Relaxed structures from a DFT study of these cases:
- a 2-atom Ru cluster on bare monoclinic WO3(001)
- a single Ru adatom on bare monoclinic WO3(001)
- a 3-atom Ru cluster on bare monoclinic WO3(001)
- a 4-atom Ru cluster on bare monoclinic WO3(001)
- a 5-atom Ru cluster on bare monoclinic WO3(001)
- a 6-atom Ru cluster on bare monoclinic WO3(001)

They can include metastable forms and reference structures, such as a clean host or a free molecule. Learned potentials proposed many of the starting structures, and made any amorphous part.

A slab (O96Ru5W32, net moment 4.1 μB), relaxed in r2SCAN+rVV10 with the first 64 atoms held:
133
Lattice="10.4162 0 0 -0.0416 10.4161 0 0 0 34.3" pbc="T T F"
O 4.424 1.112 2
O 9.318 1.441 2.007
O 9.612 6.32 2
O 4.089 6.649 2.007
W 4.149 1.048 3.661
W 9.276 1.123 3.662
O 8.126 4.812 3.746
O 2.88 4.854 3.699
W 4.048 6.331 3.662
W 9.336 6.256 3.661
O 2.897 10.02 3.746
O 8.067 10.062 3.699
O 2.665 2.281 3.782
O 5.56 5.126 3.781
O 7.852 7.489 3.782
O 0.332 10.335 3.781
O 7.857 2.3 4.171
O 0.109 2.528 4.24
O 5.28 2.56 4.194
O 0.368 5.108 4.168
O 2.628 7.508 4.171
O 5.297 7.736 4.24
O 0.051 7.768 4.194
O 5.555 10.316 4.168
W 1.564 3.659 4.407
W 6.673 3.763 4.408
W 6.751 8.867 4.407
W 1.444 8.971 4.408
O 9.296 0.739 5.964
O 3.805 1.02 5.976
O 4.067 5.947 5.964
O 8.992 6.228 5.976
O 1.916 3.687 6.095
O 6.723 4.072 6.104
O 7.103 8.895 6.095
O 1.494 9.28 6.104
W 4.214 0.994 7.665
W 9.344 1.102 7.664
O 0.459 2.131 7.727
O 5.624 2.179 7.666
O 8.207 2.538 7.728
O 0.05 4.708 7.725
W 9.402 6.202 7.665
W 4.115 6.31 7.664
O 5.646 7.339 7.727
O 0.395 7.387 7.666
O 2.978 7.746 7.728
O 5.237 9.916 7.725
O 3.039 2.491 8.233
O 5.211 4.751 8.222
O 2.626 5.152 8.223
O 8.226 7.699 8.233
O -0.018 9.959 8.222
O 7.813 10.36 8.223
W 1.601 3.622 8.293
W 6.707 3.694 8.293
O 7.883 5.107 8.284
W 6.788 8.83 8.293
W 1.478 8.902 8.293
O 2.654 10.315 8.284
O 4.554 1.029 9.857
O 9.432 1.367 9.868
O 9.741 6.237 9.857
O 4.203 6.575 9.868
O 6.742 3.279 9.988
O 1.218 3.584 9.991
O 1.51 8.476 9.987
O 6.405 8.789 9.998
W 4.213 1.014 11.561
W 9.441 0.981 11.556
O 3.029 4.739 11.599
W 4.205 6.18 11.557
W 9.409 6.214 11.556
O 7.923 7.338 11.646
O 3.058 9.897 11.634
O 8.213 9.947 11.584
O 2.744 2.151 11.673
O 8.291 4.701 11.67
O 5.685 5.048 11.683
O 0.468 10.264 11.661
O 7.964 2.109 12.124
O 5.33 2.462 12.137
O 0.449 5.091 12.102
O 2.733 7.318 12.123
O 0.092 7.684 12.132
O 5.641 10.273 12.132
O 0.146 2.421 12.183
W 1.58 3.612 12.21
W 6.838 3.585 12.197
O 5.334 7.624 12.187
W 1.608 8.795 12.171
W 6.777 8.802 12.164
O 9.453 0.531 13.706
O 3.798 0.892 13.699
O 4.185 5.734 13.749
O 9.048 6.134 13.805
O 1.855 3.676 13.94
O 7.172 8.745 13.905
O 1.646 9.088 13.943
O 6.877 3.888 13.951
W 4.307 0.902 15.341
W 9.501 0.833 15.39
O 5.779 2.025 15.437
W 4.252 6.097 15.42
O 5.336 9.834 15.362
W 9.34 6.13 15.49
O 0.577 1.997 15.61
O 5.701 7.212 15.631
O 3.101 7.553 15.636
O 8.42 2.356 15.736
O 0.432 7.261 15.705
O 3.227 2.496 15.795
O 0.126 4.692 15.861
W 1.584 8.667 16.004
W 6.833 8.747 15.983
O 7.986 10.242 15.975
W 6.94 3.448 16.065
O 5.338 4.672 16.142
O 0.121 9.885 16.068
O 2.778 10.326 16.129
W 1.528 3.497 16.208
O 2.798 5.046 16.24
O 8.015 4.972 16.172
O 8.292 7.548 16.164
Ru 3.918 3.556 17.316
O 6.337 9.022 17.674
O 6.76 3.095 17.787
O 1.777 8.628 17.771
O 1.119 3.233 17.93
Ru 2.931 10.371 18.133
Ru 5.147 0.025 18.463
Ru 2.718 2.151 18.82
Ru 5.169 2.245 18.901

A slab (O96Ru5W32, net moment 3.9 μB), relaxed in r2SCAN+rVV10 with the first 64 atoms held:
133
Lattice="10.4162 0 0 -0.0416 10.4161 0 0 0 34.3" pbc="T T F"
O 4.424 1.112 2
O 9.318 1.441 2.007
O 9.612 6.32 2
O 4.089 6.649 2.007
W 4.149 1.048 3.661
W 9.276 1.123 3.662
O 8.126 4.812 3.746
O 2.88 4.854 3.699
W 4.048 6.331 3.662
W 9.336 6.256 3.661
O 2.897 10.02 3.746
O 8.067 10.062 3.699
O 2.665 2.281 3.782
O 5.56 5.126 3.781
O 7.852 7.489 3.782
O 0.332 10.335 3.781
O 7.857 2.3 4.171
O 0.109 2.528 4.24
O 5.28 2.56 4.194
O 0.368 5.108 4.168
O 2.628 7.508 4.171
O 5.297 7.736 4.24
O 0.051 7.768 4.194
O 5.555 10.316 4.168
W 1.564 3.659 4.407
W 6.673 3.763 4.408
W 6.751 8.867 4.407
W 1.444 8.971 4.408
O 9.296 0.739 5.964
O 3.805 1.02 5.976
O 4.067 5.947 5.964
O 8.992 6.228 5.976
O 1.916 3.687 6.095
O 6.723 4.072 6.104
O 7.103 8.895 6.095
O 1.494 9.28 6.104
W 4.214 0.994 7.665
W 9.344 1.102 7.664
O 0.459 2.131 7.727
O 5.624 2.179 7.666
O 8.207 2.538 7.728
O 0.05 4.708 7.725
W 9.402 6.202 7.665
W 4.115 6.31 7.664
O 5.646 7.339 7.727
O 0.395 7.387 7.666
O 2.978 7.746 7.728
O 5.237 9.916 7.725
O 3.039 2.491 8.233
O 5.211 4.751 8.222
O 2.626 5.152 8.223
O 8.226 7.699 8.233
O -0.018 9.959 8.222
O 7.813 10.36 8.223
W 1.601 3.622 8.293
W 6.707 3.694 8.293
O 7.883 5.107 8.284
W 6.788 8.83 8.293
W 1.478 8.902 8.293
O 2.654 10.315 8.284
O 4.554 1.029 9.857
O 9.432 1.367 9.868
O 9.741 6.237 9.857
O 4.203 6.575 9.868
O 6.744 3.276 9.988
O 1.216 3.596 9.994
O 1.513 8.477 9.985
O 6.411 8.8 9.999
W 4.194 1.018 11.558
W 9.46 0.969 11.556
O 2.728 2.143 11.633
O 3.053 4.729 11.597
W 4.227 6.176 11.556
W 9.389 6.222 11.554
O 7.911 7.332 11.649
O 8.238 9.935 11.598
O 8.313 4.688 11.658
O 5.715 5.075 11.661
O 3.076 9.897 11.658
O 0.487 10.281 11.652
O 7.957 2.1 12.115
O 5.317 2.489 12.118
O 0.469 5.106 12.116
O 2.727 7.306 12.107
O 0.074 7.697 12.104
O 5.659 10.304 12.136
O 0.139 2.444 12.162
W 1.576 3.625 12.185
W 6.843 3.568 12.18
O 5.324 7.653 12.165
W 1.607 8.77 12.178
W 6.766 8.826 12.177
O 9.467 0.583 13.722
O 3.809 0.969 13.707
O 4.217 5.791 13.736
O 9.053 6.147 13.794
O 1.896 3.62 13.919
O 6.892 3.892 13.929
O 7.137 8.763 13.915
O 1.609 9.035 13.93
W 9.486 0.88 15.411
W 4.286 0.95 15.361
O 5.728 2.094 15.442
W 4.243 6.076 15.426
W 9.333 6.148 15.482
O 5.359 9.905 15.513
O 0.523 2.071 15.678
O 8.364 2.375 15.696
O 5.679 7.264 15.691
O 3.079 7.546 15.716
O 0.124 4.721 15.843
O 0.413 7.275 15.758
O 3.173 2.422 16.001
W 6.877 3.518 16.041
W 6.823 8.755 16.036
O 2.796 10.224 15.998
O 7.991 10.249 16.009
W 1.576 3.586 16.122
O 5.361 4.692 16.061
O 2.788 5.042 16.066
O 8.281 7.569 16.146
W 1.586 8.673 16.079
O 0.136 9.926 16.07
O 8.01 4.999 16.18
O 6.758 3.101 17.78
O 1.761 8.668 17.846
O 6.451 8.916 17.783
O 1.547 3.407 17.889
Ru 3.316 2.166 18.046
Ru 3.139 10.321 18.02
Ru 5.278 10.167 18.814
Ru 5.472 2.015 18.852
Ru 3.814 0.972 20.35

A slab (O96Ru5W32, net moment 1.5 μB), relaxed in r2SCAN+rVV10 with the first 64 atoms held:
133
Lattice="10.4162 0 0 -0.0416 10.4161 0 0 0 34.3" pbc="T T F"
O 4.424 1.112 2
O 9.318 1.441 2.007
O 9.612 6.32 2
O 4.089 6.649 2.007
W 4.149 1.048 3.661
W 9.276 1.123 3.662
O 8.126 4.812 3.746
O 2.88 4.854 3.699
W 4.048 6.331 3.662
W 9.336 6.256 3.661
O 2.897 10.02 3.746
O 8.067 10.062 3.699
O 2.665 2.281 3.782
O 5.56 5.126 3.781
O 7.852 7.489 3.782
O 0.332 10.335 3.781
O 7.857 2.3 4.171
O 0.109 2.528 4.24
O 5.28 2.56 4.194
O 0.368 5.108 4.168
O 2.628 7.508 4.171
O 5.297 7.736 4.24
O 0.051 7.768 4.194
O 5.555 10.316 4.168
W 1.564 3.659 4.407
W 6.673 3.763 4.408
W 6.751 8.867 4.407
W 1.444 8.971 4.408
O 9.296 0.739 5.964
O 3.805 1.02 5.976
O 4.067 5.947 5.964
O 8.992 6.228 5.976
O 1.916 3.687 6.095
O 6.723 4.072 6.104
O 7.103 8.895 6.095
O 1.494 9.28 6.104
W 4.214 0.994 7.665
W 9.344 1.102 7.664
O 0.459 2.131 7.727
O 5.624 2.179 7.666
O 8.207 2.538 7.728
O 0.05 4.708 7.725
W 9.402 6.202 7.665
W 4.115 6.31 7.664
O 5.646 7.339 7.727
O 0.395 7.387 7.666
O 2.978 7.746 7.728
O 5.237 9.916 7.725
O 3.039 2.491 8.233
O 5.211 4.751 8.222
O 2.626 5.152 8.223
O 8.226 7.699 8.233
O -0.018 9.959 8.222
O 7.813 10.36 8.223
W 1.601 3.622 8.293
W 6.707 3.694 8.293
O 7.883 5.107 8.284
W 6.788 8.83 8.293
W 1.478 8.902 8.293
O 2.654 10.315 8.284
O 4.554 1.029 9.857
O 9.432 1.367 9.868
O 9.741 6.237 9.857
O 4.203 6.575 9.868
O 6.731 3.269 9.99
O 1.24 3.588 10.007
O 1.496 8.476 9.99
O 6.419 8.792 10.006
W 4.195 0.985 11.548
W 9.461 0.998 11.582
O 3.081 4.715 11.589
O 5.707 5.081 11.626
W 4.232 6.203 11.552
W 9.387 6.198 11.55
O 3.073 9.873 11.62
O 8.239 9.946 11.612
O 2.727 2.114 11.673
O 8.3 4.691 11.65
O 7.916 7.33 11.671
O 0.487 10.28 11.681
O 7.954 2.126 12.117
O 5.295 2.466 12.121
O 0.491 5.106 12.087
O 2.705 7.28 12.058
O 0.065 7.689 12.128
O 5.316 7.661 12.148
O 5.66 10.303 12.102
O 0.162 2.463 12.171
W 1.614 3.637 12.159
W 6.799 3.573 12.164
W 1.592 8.76 12.157
W 6.785 8.831 12.156
O 9.446 0.622 13.699
O 3.84 0.808 13.727
O 4.192 5.861 13.765
O 9.104 6.04 13.759
O 1.996 3.692 13.902
O 6.742 3.966 13.885
O 7.072 8.772 13.907
O 1.719 8.978 13.916
O 8.412 2.607 15.126
O 0.824 1.938 15.309
W 4.219 0.858 15.393
W 9.611 1.073 15.399
O 5.785 1.945 15.415
W 9.426 6.123 15.436
W 4.299 6.089 15.461
O 0.538 7.147 15.622
O 5.733 7.222 15.729
O 0.148 4.56 15.809
O 0.133 9.827 15.812
O 5.338 9.85 15.792
O 3.162 7.551 15.889
O 8.402 7.577 15.937
O 7.969 10.392 15.902
O 3.319 2.368 16.046
W 6.766 3.412 16.029
W 1.797 3.496 16.026
W 6.848 8.743 16.037
O 5.364 4.66 16.05
O 2.835 5.017 16.128
W 1.678 8.671 16.066
O 2.795 10.204 16.104
O 8.078 4.961 16.216
Ru 9.157 3.228 16.909
O 1.417 3.224 17.739
O 6.424 3.027 17.762
O 1.337 8.634 17.809
Ru 10.291 10.25 17.79
O 6.761 8.556 17.853
Ru 7.979 10.19 17.854
Ru 7.966 1.945 18.586
Ru 10.363 1.938 18.566

A slab (O96Ru5W32, net moment 3 μB), relaxed in r2SCAN+rVV10 with the first 64 atoms held:
133
Lattice="10.4162 0 0 -0.0416 10.4161 0 0 0 34.3" pbc="T T F"
O 4.424 1.112 2
O 9.318 1.441 2.007
O 9.612 6.32 2
O 4.089 6.649 2.007
W 4.149 1.048 3.661
W 9.276 1.123 3.662
O 8.126 4.812 3.746
O 2.88 4.854 3.699
W 4.048 6.331 3.662
W 9.336 6.256 3.661
O 2.897 10.02 3.746
O 8.067 10.062 3.699
O 2.665 2.281 3.782
O 5.56 5.126 3.781
O 7.852 7.489 3.782
O 0.332 10.335 3.781
O 7.857 2.3 4.171
O 0.109 2.528 4.24
O 5.28 2.56 4.194
O 0.368 5.108 4.168
O 2.628 7.508 4.171
O 5.297 7.736 4.24
O 0.051 7.768 4.194
O 5.555 10.316 4.168
W 1.564 3.659 4.407
W 6.673 3.763 4.408
W 6.751 8.867 4.407
W 1.444 8.971 4.408
O 9.296 0.739 5.964
O 3.805 1.02 5.976
O 4.067 5.947 5.964
O 8.992 6.228 5.976
O 1.916 3.687 6.095
O 6.723 4.072 6.104
O 7.103 8.895 6.095
O 1.494 9.28 6.104
W 4.214 0.994 7.665
W 9.344 1.102 7.664
O 0.459 2.131 7.727
O 5.624 2.179 7.666
O 8.207 2.538 7.728
O 0.05 4.708 7.725
W 9.402 6.202 7.665
W 4.115 6.31 7.664
O 5.646 7.339 7.727
O 0.395 7.387 7.666
O 2.978 7.746 7.728
O 5.237 9.916 7.725
O 3.039 2.491 8.233
O 5.211 4.751 8.222
O 2.626 5.152 8.223
O 8.226 7.699 8.233
O -0.018 9.959 8.222
O 7.813 10.36 8.223
W 1.601 3.622 8.293
W 6.707 3.694 8.293
O 7.883 5.107 8.284
W 6.788 8.83 8.293
W 1.478 8.902 8.293
O 2.654 10.315 8.284
O 4.554 1.029 9.857
O 9.432 1.367 9.868
O 9.741 6.237 9.857
O 4.203 6.575 9.868
O 6.742 3.276 9.996
O 1.218 3.589 10.013
O 1.513 8.492 10.006
O 6.388 8.802 10.002
W 4.208 1.015 11.547
W 9.433 0.975 11.551
O 2.711 2.119 11.639
O 3.041 4.729 11.578
O 8.291 4.683 11.641
W 4.21 6.186 11.553
W 9.379 6.221 11.555
O 7.906 7.352 11.596
O 8.233 9.938 11.566
O 5.7 5.08 11.687
O 3.082 9.898 11.657
O 0.477 10.279 11.672
O 7.955 2.091 12.105
O 5.298 2.493 12.056
W 1.578 3.608 12.144
O 0.454 5.086 12.136
O 2.72 7.308 12.106
O 0.085 7.69 12.132
W 1.604 8.791 12.143
W 6.759 8.82 12.141
O 5.652 10.311 12.104
O 0.138 2.43 12.198
W 6.824 3.57 12.154
O 5.315 7.642 12.183
O 9.398 0.505 13.725
O 8.882 6.145 13.661
O 3.925 1.02 13.76
O 4.134 5.754 13.751
O 2.004 3.586 13.89
O 6.784 3.769 13.917
O 7.107 8.825 13.876
O 1.71 9.146 13.911
O 0.421 7.413 15.107
W 9.506 6.157 15.277
W 9.42 0.858 15.398
O 0.199 4.706 15.36
W 4.312 6.05 15.43
W 4.17 0.92 15.451
O 0.486 2.017 15.59
O 5.744 7.206 15.556
O 8.322 2.357 15.665
O 5.294 9.871 15.674
O 5.674 2.007 15.912
O 7.99 5.013 15.864
O 3.175 7.549 15.87
W 1.533 8.778 15.946
W 1.617 3.468 15.964
O 8.409 7.669 15.966
W 6.772 8.789 16.049
O 2.756 10.234 16.047
O 3.119 2.388 16.084
W 6.842 3.447 16.09
O 5.318 4.645 16.062
O 0.052 9.894 16.127
O 7.92 10.278 16.086
O 2.741 5.131 16.237
Ru 1.948 6.73 17.333
O 1.175 3.585 17.677
O 7.112 3.562 17.836
Ru 8.545 5.228 17.794
O 6.543 8.594 17.807
Ru 8.399 7.498 17.942
O 1.728 8.673 17.873
Ru 0.249 5.236 18.482
Ru 0.115 7.608 18.671

A slab (O96Ru5W32, net moment 3.6 μB), relaxed in r2SCAN+rVV10 with the first 64 atoms held:
133
Lattice="10.4162 0 0 -0.0416 10.4161 0 0 0 34.3" pbc="T T F"
O 4.424 1.112 2
O 9.318 1.441 2.007
O 9.612 6.32 2
O 4.089 6.649 2.007
W 4.149 1.048 3.661
W 9.276 1.123 3.662
O 8.126 4.812 3.746
O 2.88 4.854 3.699
W 4.048 6.331 3.662
W 9.336 6.256 3.661
O 2.897 10.02 3.746
O 8.067 10.062 3.699
O 2.665 2.281 3.782
O 5.56 5.126 3.781
O 7.852 7.489 3.782
O 0.332 10.335 3.781
O 7.857 2.3 4.171
O 0.109 2.528 4.24
O 5.28 2.56 4.194
O 0.368 5.108 4.168
O 2.628 7.508 4.171
O 5.297 7.736 4.24
O 0.051 7.768 4.194
O 5.555 10.316 4.168
W 1.564 3.659 4.407
W 6.673 3.763 4.408
W 6.751 8.867 4.407
W 1.444 8.971 4.408
O 9.296 0.739 5.964
O 3.805 1.02 5.976
O 4.067 5.947 5.964
O 8.992 6.228 5.976
O 1.916 3.687 6.095
O 6.723 4.072 6.104
O 7.103 8.895 6.095
O 1.494 9.28 6.104
W 4.214 0.994 7.665
W 9.344 1.102 7.664
O 0.459 2.131 7.727
O 5.624 2.179 7.666
O 8.207 2.538 7.728
O 0.05 4.708 7.725
W 9.402 6.202 7.665
W 4.115 6.31 7.664
O 5.646 7.339 7.727
O 0.395 7.387 7.666
O 2.978 7.746 7.728
O 5.237 9.916 7.725
O 3.039 2.491 8.233
O 5.211 4.751 8.222
O 2.626 5.152 8.223
O 8.226 7.699 8.233
O -0.018 9.959 8.222
O 7.813 10.36 8.223
W 1.601 3.622 8.293
W 6.707 3.694 8.293
O 7.883 5.107 8.284
W 6.788 8.83 8.293
W 1.478 8.902 8.293
O 2.654 10.315 8.284
O 4.554 1.029 9.857
O 9.432 1.367 9.868
O 9.741 6.237 9.857
O 4.203 6.575 9.868
O 6.752 3.279 10
O 1.217 3.602 10.004
O 1.52 8.479 9.996
O 6.416 8.804 10.012
W 9.39 6.228 11.548
W 4.193 1.024 11.555
W 9.467 0.971 11.551
O 2.722 2.142 11.626
O 3.057 4.728 11.6
W 4.231 6.176 11.551
O 7.904 7.328 11.644
O 8.244 9.934 11.61
O 0.492 10.282 11.642
O 8.318 4.689 11.67
O 5.719 5.074 11.653
O 3.079 9.899 11.672
O 7.96 2.093 12.115
O 5.317 2.49 12.108
O 0.468 5.114 12.111
O 2.727 7.298 12.106
O 0.07 7.701 12.09
W 6.762 8.829 12.15
O 5.657 10.307 12.133
O 0.135 2.446 12.156
W 1.573 3.63 12.162
W 6.848 3.564 12.152
O 5.32 7.653 12.162
W 1.611 8.767 12.152
O 9.493 0.578 13.717
O 3.817 0.989 13.706
O 4.226 5.781 13.73
O 9.072 6.169 13.79
O 1.887 3.625 13.901
O 6.888 3.89 13.911
O 7.132 8.754 13.901
O 1.591 9.022 13.912
W 4.311 0.943 15.36
W 9.49 0.878 15.404
O 5.767 2.054 15.449
W 4.246 6.073 15.417
W 9.354 6.149 15.475
O 5.334 9.872 15.454
O 8.403 2.405 15.633
O 3.107 7.585 15.649
O 0.55 2.041 15.709
O 5.687 7.237 15.713
O 0.133 4.693 15.788
O 0.445 7.248 15.81
O 3.219 2.474 15.954
W 6.9 3.534 16.003
O 5.361 4.669 16.025
W 1.602 8.674 16.046
W 6.838 8.745 15.995
O 0.12 9.896 16.043
O 2.761 10.271 15.963
O 7.978 10.277 15.984
W 1.591 3.581 16.1
O 2.785 5.075 16.075
O 8.306 7.589 16.116
O 8.027 5.014 16.176
O 6.787 3.097 17.73
O 6.444 8.944 17.728
O 1.807 8.687 17.807
O 1.541 3.436 17.869
Ru 3.343 2.225 18.005
Ru 3.158 10.367 17.976
Ru 5.487 2.055 18.837
Ru 5.281 10.194 18.781
Ru 3.793 1.023 20.305

A slab (O96Ru5W32, net moment 3.6 μB), relaxed in r2SCAN+rVV10 with the first 64 atoms held:
133
Lattice="10.4162 0 0 -0.0416 10.4161 0 0 0 34.3" pbc="T T F"
O 4.424 1.112 2
O 9.318 1.441 2.007
O 9.612 6.32 2
O 4.089 6.649 2.007
W 4.149 1.048 3.661
W 9.276 1.123 3.662
O 8.126 4.812 3.746
O 2.88 4.854 3.699
W 4.048 6.331 3.662
W 9.336 6.256 3.661
O 2.897 10.02 3.746
O 8.067 10.062 3.699
O 2.665 2.281 3.782
O 5.56 5.126 3.781
O 7.852 7.489 3.782
O 0.332 10.335 3.781
O 7.857 2.3 4.171
O 0.109 2.528 4.24
O 5.28 2.56 4.194
O 0.368 5.108 4.168
O 2.628 7.508 4.171
O 5.297 7.736 4.24
O 0.051 7.768 4.194
O 5.555 10.316 4.168
W 1.564 3.659 4.407
W 6.673 3.763 4.408
W 6.751 8.867 4.407
W 1.444 8.971 4.408
O 9.296 0.739 5.964
O 3.805 1.02 5.976
O 4.067 5.947 5.964
O 8.992 6.228 5.976
O 1.916 3.687 6.095
O 6.723 4.072 6.104
O 7.103 8.895 6.095
O 1.494 9.28 6.104
W 4.214 0.994 7.665
W 9.344 1.102 7.664
O 0.459 2.131 7.727
O 5.624 2.179 7.666
O 8.207 2.538 7.728
O 0.05 4.708 7.725
W 9.402 6.202 7.665
W 4.115 6.31 7.664
O 5.646 7.339 7.727
O 0.395 7.387 7.666
O 2.978 7.746 7.728
O 5.237 9.916 7.725
O 3.039 2.491 8.233
O 5.211 4.751 8.222
O 2.626 5.152 8.223
O 8.226 7.699 8.233
O -0.018 9.959 8.222
O 7.813 10.36 8.223
W 1.601 3.622 8.293
W 6.707 3.694 8.293
O 7.883 5.107 8.284
W 6.788 8.83 8.293
W 1.478 8.902 8.293
O 2.654 10.315 8.284
O 4.554 1.029 9.857
O 9.432 1.367 9.868
O 9.741 6.237 9.857
O 4.203 6.575 9.868
O 6.744 3.288 9.996
O 1.203 3.587 10.002
O 1.516 8.504 10.002
O 6.404 8.798 10.008
W 4.207 1.035 11.553
W 9.424 0.979 11.55
O 2.712 2.135 11.622
O 3.031 4.732 11.562
W 4.198 6.176 11.56
W 9.394 6.233 11.552
O 7.901 7.336 11.632
O 8.241 9.928 11.584
O 8.306 4.697 11.676
O 5.702 5.079 11.7
O 3.071 9.915 11.691
O 0.469 10.295 11.692
O 7.94 2.083 12.072
O 5.304 2.497 12.089
W 1.559 3.61 12.145
O 0.463 5.104 12.109
O 2.72 7.324 12.106
O 0.077 7.704 12.09
W 6.753 8.819 12.142
O 5.655 10.309 12.108
O 0.114 2.442 12.174
W 6.839 3.583 12.17
O 5.321 7.647 12.191
W 1.599 8.802 12.163
O 3.876 1.015 13.727
O 4.117 5.746 13.71
O 9.057 6.2 13.734
O 9.366 0.605 13.792
O 1.902 3.58 13.883
O 6.916 3.78 13.923
O 7.152 8.831 13.887
O 1.578 9.087 13.929
W 4.203 0.967 15.409
W 4.219 6.206 15.376
W 9.385 6.168 15.415
O 5.728 7.249 15.401
W 9.435 0.864 15.48
O 3.123 7.669 15.528
O 0.119 4.698 15.644
O 5.332 9.912 15.571
O 0.487 2.042 15.701
O 5.702 2.056 15.742
O 0.451 7.297 15.681
O 8.344 2.358 15.911
O 5.34 4.667 15.883
O 3.138 2.428 16.015
W 1.583 3.509 16.031
O 2.708 5.12 16.002
O 8.313 7.591 16.04
W 1.606 8.787 16.034
W 6.812 8.769 15.966
W 6.888 3.514 16.134
O 8.02 5.028 16.088
O 0.12 9.927 16.138
O 7.951 10.235 16.139
O 2.804 10.279 16.073
O 6.348 8.536 17.679
O 1.421 3.604 17.802
O 1.825 8.434 17.767
O 6.667 3.498 17.897
Ru 5.22 5.109 17.904
Ru 2.857 5.135 18.117
Ru 5.278 7.22 18.72
Ru 3.044 7.323 18.904
Ru 4.03 5.387 20.138

A slab (O96Ru5W32, net moment 1.6 μB), relaxed in PBEsol with the first 64 atoms held:
133
Lattice="10.4162 0 0 -0.0416 10.4161 0 0 0 34.3" pbc="T T F"
O 4.424 1.112 2
O 9.318 1.441 2.007
O 9.612 6.32 2
O 4.089 6.649 2.007
W 4.149 1.048 3.661
W 9.276 1.123 3.662
O 8.126 4.812 3.746
O 2.88 4.854 3.699
W 4.048 6.331 3.662
W 9.336 6.256 3.661
O 2.897 10.02 3.746
O 8.067 10.062 3.699
O 2.665 2.281 3.782
O 5.56 5.126 3.781
O 7.852 7.489 3.782
O 0.332 10.335 3.781
O 7.857 2.3 4.171
O 0.109 2.528 4.24
O 5.28 2.56 4.194
O 0.368 5.108 4.168
O 2.628 7.508 4.171
O 5.297 7.736 4.24
O 0.051 7.768 4.194
O 5.555 10.316 4.168
W 1.564 3.659 4.407
W 6.673 3.763 4.408
W 6.751 8.867 4.407
W 1.444 8.971 4.408
O 9.296 0.739 5.964
O 3.805 1.02 5.976
O 4.067 5.947 5.964
O 8.992 6.228 5.976
O 1.916 3.687 6.095
O 6.723 4.072 6.104
O 7.103 8.895 6.095
O 1.494 9.28 6.104
W 4.214 0.994 7.665
W 9.344 1.102 7.664
O 0.459 2.131 7.727
O 5.624 2.179 7.666
O 8.207 2.538 7.728
O 0.05 4.708 7.725
W 9.402 6.202 7.665
W 4.115 6.31 7.664
O 5.646 7.339 7.727
O 0.395 7.387 7.666
O 2.978 7.746 7.728
O 5.237 9.916 7.725
O 3.039 2.491 8.233
O 5.211 4.751 8.222
O 2.626 5.152 8.223
O 8.226 7.699 8.233
O -0.018 9.959 8.222
O 7.813 10.36 8.223
W 1.601 3.622 8.293
W 6.707 3.694 8.293
O 7.883 5.107 8.284
W 6.788 8.83 8.293
W 1.478 8.902 8.293
O 2.654 10.315 8.284
O 4.554 1.029 9.857
O 9.432 1.367 9.868
O 9.741 6.237 9.857
O 4.203 6.575 9.868
O 6.728 3.308 10.008
O 1.279 3.583 10.023
O 1.496 8.513 10.008
O 6.46 8.788 10.023
W 4.245 0.969 11.564
W 9.431 1.048 11.597
O 3.091 4.734 11.641
W 9.438 6.184 11.566
W 4.203 6.252 11.568
O 2.754 2.123 11.74
O 8.292 4.718 11.693
O 5.692 5.104 11.682
O 7.943 7.339 11.737
O 3.067 9.898 11.66
O 8.247 9.964 11.667
O 0.472 10.297 11.744
O 2.706 7.309 12.048
O 7.957 2.159 12.097
O 5.31 2.47 12.115
O 0.502 5.1 12.063
O 0.078 7.689 12.121
O 5.322 7.678 12.133
O 5.675 10.3 12.077
O 0.17 2.475 12.162
W 1.654 3.614 12.169
W 6.777 3.625 12.175
W 1.571 8.81 12.171
W 6.821 8.807 12.168
O 9.437 0.699 13.719
O 3.922 0.813 13.752
O 4.199 5.954 13.817
O 9.183 6.038 13.789
O 1.963 3.713 13.935
O 6.728 3.948 13.921
O 7.015 8.774 13.945
O 1.711 8.951 13.946
O 8.434 2.682 15.158
O 0.839 1.956 15.326
W 4.238 0.868 15.436
W 9.603 1.118 15.427
O 5.802 1.967 15.516
W 4.284 6.129 15.525
W 9.44 6.137 15.48
O 0.522 7.186 15.722
O 0.137 9.873 15.816
O 0.155 4.585 15.894
O 5.713 7.257 15.853
O 8.378 7.584 15.933
O 5.349 9.879 15.872
O 7.979 10.413 15.893
W 1.802 3.494 16.049
O 3.139 7.568 15.964
O 3.326 2.381 16.075
W 6.771 3.452 16.07
O 5.376 4.689 16.097
W 1.659 8.708 16.109
W 6.86 8.759 16.074
O 2.797 10.223 16.106
O 2.842 5.021 16.155
O 8.089 4.981 16.27
Ru 9.183 3.267 16.92
O 6.509 3.088 17.841
O 1.426 3.222 17.783
Ru 8.022 10.259 17.838
Ru 10.327 10.294 17.782
O 6.845 8.632 17.916
O 1.326 8.711 17.876
Ru 8.011 1.983 18.61
Ru 10.398 1.972 18.561
